DFT results

Task: estimate the RPBE//rev-vdW-DF2 result for the dissociation of adsorbed NbI5 into adsorbed NbI4 and I on the Cl-covered, Si-terminated NbSi2(10-12) surface (7.8 Cl nm⁻²) (1.53 nm² of surface per periodic cell) (remark: the surface itself rearranges; the layer rearranges into a lower form than its reference; an adsorbed state may be short-lived; it may split as it lands; the layer has a lower arrangement that the search missed; counts from the reactant's rearranged layer; the top may be too high, as its layer is in a higher form than the reactant's; no saddle, as the path falls straight to the products; the reactant is unbound in this method, so this means little).
Answer: top of the proposed energy profile, referenced to the adsorbed reactant 0.37 eV

Task: estimate the RPBE//rev-vdW-DF2 result for the reaction Al(C2H5)3* → Al(C2H5)2* + C2H5* on Al/Co-terminated CoAl(110) precovered with 2.2 CH2CHCH2 per nm² (0.91 nm² of surface per periodic cell) (remark: an adsorbed state may be short-lived; no saddle, as the path falls straight to the products; the reactant is unbound in this method, so this means little).
Answer: top of the proposed energy profile, referenced to the adsorbed reactant 0.42 eV

Q: What does r2SCAN+rVV10//rev-vdW-DF2 give for decomposition of Al(CH3)2Cl* to Al(CH3)Cl* + CH3* on D0₂₃-structured (I4/mmm) ZrAl3(110) with Al termination (remark: the same calculation in rev-vdW-DF2 missed its lab check; no saddle, as the path falls straight to the products; the top lies below the separated reactants or products)?
A: The top of the proposed energy profile, referenced to the adsorbed reactant is -0.03 eV and the apparent barrier along the proposed path, referenced to the gas-phase reactant is -1.65 eV.

Task: estimate the r2SCAN+rVV10//rev-vdW-DF2 result for the reaction Al(hfac)(CH3)2* → Al(hfac)(CH3)* + CH3* on Al/Cu-terminated θ-CuAl2(101) (hfac: hexafluoroacetylacetonate) (remark: the same calculation in rev-vdW-DF2 missed its lab check; the barrier may be far too high, as the top wasn't joined to the reactant; no saddle, as the path falls straight to the products).
Answer: top of the proposed energy profile, referenced to the adsorbed reactant 0.60 eV and apparent barrier along the proposed path, referenced to the gas-phase reactant -1.42 eV

Task: estimate the RPBE//rev-vdW-DF2 result for the reaction TaCl5* → TaCl4* + Cl* on Al-terminated Al3Ta(110) precovered with 5.0 C2H5 per nm² (1.4 nm² of surface per periodic cell) (remark: the layer rearranges into a higher form than its reference, and a lower one may exist; no saddle was found on the path; the reactant is unbound in this method, so this means little).
Answer: top of the proposed energy profile, referenced to the adsorbed reactant 1.12 eV

Task: estimate the r2SCAN+rVV10//rev-vdW-DF2 result for the reaction SiFI3* → SiFI2* + I* on Si-terminated HfSi(210) (axes b < c < a) (remark: the same calculation in rev-vdW-DF2 missed its lab check; an adsorbate has partly split; it probably has a faster way to split; no saddle, as the path falls straight to the products).
Answer: top of the proposed energy profile, referenced to the adsorbed reactant 0.06 eV

Q: What does r2SCAN+rVV10//rev-vdW-DF2 give for BH3* → BH2* + H* on Ir(211) precovered with 3.7 B/nm² (1.09 nm² of surface per periodic cell) (remark: the same calculation in rev-vdW-DF2 missed its lab check on clean surfaces' barriers; a bond is so stretched that an adsorbate may be little more than its pieces; an adsorbed state may be short-lived; no saddle was found on the path; the top lies below the separated reactants or products)?
A: The top of the proposed energy profile, referenced to the adsorbed reactant is 0.14 eV.

Q: What does rev-vdW-DF2 give for SiH4* → SiH3* + H*, Ni/Si-terminated NiSi(111), 1.3 iPr-amd nm⁻² precoverage (1.54 nm² cell, iPr-amd: N,N'-diisopropylacetamidinate) (remark: this method missed its lab check on clean surfaces' barriers; an adsorbed state may be short-lived; no saddle was found on the path)?
A: The top of the proposed energy profile, referenced to the adsorbed reactant is 0.16 eV.

Task: estimate the r2SCAN+rVV10//rev-vdW-DF2 result for MoCl5* → MoCl4* + Cl* on Mo(110) precovered with 10.7 Si/nm² (1.12 nm² of surface per periodic cell) (remark: the same calculation in rev-vdW-DF2 missed its lab check on clean surfaces' barriers; an adsorbed state may be short-lived; it may split as it lands; no saddle, as the path falls straight to the products).
Answer: top of the proposed energy profile, referenced to the adsorbed reactant 0.37 eV

Task: estimate the optB88-vdW//rev-vdW-DF2 result for the reaction TiCpNCl3* → TiCpCl3* + N* on N/Ti-terminated TiN(100) (remark: the same calculation in rev-vdW-DF2 missed its lab check; no saddle was found on the path).
Answer: top of the proposed energy profile, referenced to the adsorbed reactant 2.76 eV

Q: What does rev-vdW-DF2 give for the dissociation of adsorbed Al(CH3)3 into adsorbed Al(CH3)2 and CH3 on the Al/Ir-terminated IrAl(110) surface already bearing 7.8 CH3 per nm² (1.02 nm² of surface per periodic cell) (remark: this method missed its lab check on clean surfaces' barriers; an adsorbed state may be short-lived; the surface itself rearranges; the layer rearranges into a higher form than its reference, and a lower one may exist; getting through the layer probably has a higher barrier; no saddle was found on the path)?
A: The top of the proposed energy profile, referenced to the adsorbed reactant is 1.73 eV and the height of the proposed path's energy maximum above the individually adsorbed products is 0.60 eV.

Task: estimate the rev-vdW-DF2 result for the reaction Ti(CH3)2Cp2* → Ti(CH3)Cp2* + CH3* on Si-terminated C54-TiSi2(111) precovered with 8.8 Cl per nm² (1.82 nm² cell) (remark: this method missed its lab check on clean surfaces' barriers; the surface itself rearranges; the layer rearranges into a lower form than its reference; the barrier may be far too high, as the path may not begin at the reactant's lowest pose; counts from the reactant's rearranged layer; the top may be too high, as its layer is in a higher form than the reactant's; may include a further rebuilding of the surface; no saddle, and the path may rise further).
Answer: top of the proposed energy profile, referenced to the adsorbed reactant 0.61 eV

Q: What does rev-vdW-DF2 give for the formation of MoN* and PF3* from MoN(PF3)* on the Mo/N-terminated (001) facet of β-phase Mo2N (remark: this method missed its lab check; a ligand is bound by another atom than usual; no saddle was found on the path)?
A: The top of the proposed energy profile, referenced to the adsorbed reactant is 0.43 eV.

Q: What does rev-vdW-DF2 give for the reaction Hf(MeCp)2(NH3)* → Hf(MeCp)2* + NH3* on Hf/N-terminated HfN(100) (remark: this method missed its lab check; no saddle, as the path falls straight to the products)?
A: The top of the proposed energy profile, referenced to the adsorbed reactant is 0.07 eV.

Q: What does rev-vdW-DF2 give for the dissociation of adsorbed Si2H6 into SiH3SiH2* and H* on Rh(111) bearing 1.3 hexafluoroacetylacetonate per nm² (1.57 nm² cell, hfac: hexafluoroacetylacetonate) (remark: this method missed its lab check on clean surfaces' barriers; it may split as it lands; no saddle was found on the path; further bonds break past the saddle)?
A: The top of the proposed energy profile, referenced to the adsorbed reactant is 0.02 eV.

Task: estimate the optB88-vdW//rev-vdW-DF2 result for adsorbed Mo(PF3)3 splitting into adsorbed Mo(PF3)2 and PF3 on tetragonal MoSi2(110) with Mo/Si termination (remark: the same calculation in rev-vdW-DF2 missed its lab check; a ligand is bound by another atom than usual; no saddle, and the path may rise further).
Answer: top of the proposed energy profile, referenced to the adsorbed reactant 0.13 eV